Computed values

compound & symmetry & case & theory & remark & result \\
\hline
PbCsBr3(100) surface & No. 63 & 8.9 Å film & DFT-PBEsol & - & γ_surf 0.18 J m⁻² \\
Sc2GeTe & No. 166 & tellurium-site arsenic (As_Te), 1 in 7 & DFT-r2SCAN & - & energy of substitution 0.43 eV \\
AgLuTe2(100) surface & No. 113 & 10.3 Å film & DFT-r2SCAN & - & ionisation energy 5.53 eV \\
LaRhGa & P63/mmc & (11-20) surface, 4.4 Å film & DFT-r2SCAN & - & γ_surf 1.05 J m⁻² \\
TaAu5 & C2/m & (110) surface, 5.6 Å film & DFT-r2SCAN & - & average nearest-neighbor distance 2.657 Å; height difference between the highest and lowest nuclei in the film 4.499 Å; minimum atomic pair distance r_min 2.555 Å \\
ZrCu2Sr2Se5 & No. 12 & neutral copper monovacancy (V_Cu), 30-atom cell, from the pure elements & DFT-PBEsol & - & defect formation enthalpy ΔHf 0.57 eV \\
Bi4Ir4Te3S & No. 146 & - & PET-OMAD-S (machine-learned potential) & - & Voigt–Reuss–Hill shear modulus 62.28 GPa; polycrystalline Young's modulus (Hill) 159.4 GPa; highest zone-center phonon frequency of the computed cell 279.1 cm-1; mixing enthalpy with respect to P213 IrBiTe and P213 IrBiS 41.29 meV per atom; Poisson's ratio from the Hill-averaged bulk and shear moduli 0.280; polycrystalline longitudinal elastic wave velocity vl 4.034 km/s \\
MnPS3 & C2/m & Co substituting for Mn, 1 in 6 & HSE03 & - & theoretical electronic gap between occupied and empty levels 2.408 eV; cell spin magnetic moment 2 μ_B; highest spin moment of any atom 4.452 μ_B \\
Sc5Sb2As2S & No. 44 & - & MACE-MPA-0 (machine-learned potential) & - & Voigt–Reuss–Hill shear modulus 46.73 GPa; polycrystalline Young's modulus (Hill) 115.3 GPa; highest zone-center phonon frequency of the computed cell 258.6 cm-1; mixing enthalpy with respect to Immm Sc5As4S and Immm Sc5Sb4S 34.94 meV per atom; Poisson's ratio from the Hill-averaged bulk and shear moduli 0.233; polycrystalline longitudinal elastic wave velocity vl 5.248 km/s \\
Ti3Ru2 & P4/mmm & (101) surface, 11.9 Å film & HSEsol & doubtful: it includes the strain energy of another functional's geometry & γ_surf 3.10 J m⁻² \\
Ca2SnS4 & Ama2 & neutral S vacancy (site 3 of 3), 28-atom cell, from the pure elements & DFT-HSE06 & - & defect formation enthalpy ΔHf 1.29 eV \\
In2Al2BN2As3 & No. 6 & - & DFT-PBEsol & - & D(E) averaged from about 0.4 eV below to about 0.4 eV above EF 0.166 states/eV per atom; mixing enthalpy with respect to R3m In4BN2As3 and R3m Al4BN2As3 -1.286 meV per atom \\
GaCu2NiSc4(11-20) surface & No. 166 & 11.4 Å film & r2SCAN-L & - & E_vac − EF 3.60 eV \\
ZnCdSeTe & No. 6 & tellurium-site phosphorus (P_Te) (next to 1 Cd and 3 Zn), 1 in 8 & DFT-HSE06 & doubtful: it includes the strain energy of another functional's geometry & energy of substitution 2.01 eV \\
Co2Ti2Y & No. 139 & cobalt-site nickel (Ni_Co), 1 in 10 & DFT-PBEsol & - & energy of substitution -0.10 eV \\
Re3TaS4Te4 & No. 160 & - & DFT-r2SCAN & - & length of lattice vector a 7.096 Å; unit cell dimension c 18.45 Å \\
Cs2PoI6(111) surface & No. 225 & 13.5 Å film & DFT-HSE06 & - & γ_surf 0.04 J m⁻² \\
Al6Cu3Co & No. 156 & aluminum-site mercury (Hg_Al) (site 6 of 6), 1 in 18 & TM & - & D(E) averaged from about 0.4 eV below to about 0.4 eV above EF 0.221 states/eV per atom \\
Sn3SiGe & No. 160 & - & DFT-HSE06 & - & theoretical energy band gap 0.00 eV \\
Na3HS2O8 & P21/c & P substituting for O (site 2 of 8), 1 in 32 & TASK & doubtful & theoretical largest spacing between adjacent energy levels near the Fermi level 2.897 eV \\
Pd2Si(311) surface & No. 225 & 11.9 Å film & r2SCAN+SOC & - & γ_surf 1.57 J m⁻² \\
Ta4Rh5In & P4/mmm & (110) surface, 8.1 Å film & HSE12s & - & D(E) averaged from about 0.2 eV below to about 0.2 eV above EF 0.674 states/eV per atom \\
WPt9Cu2 & P4/mmm & neutral Pt vacancy (site 1 of 4), 48-atom cell & r2SCAN+SOC & - & D(E) averaged from about 0.4 eV below to about 0.4 eV above EF 0.842 states/eV per atom \\
Ni4Pt5Co(110) surface & No. 123 & 7.6 Å film & DFT-HSE06 & - & theoretical energy band gap 0.00 eV \\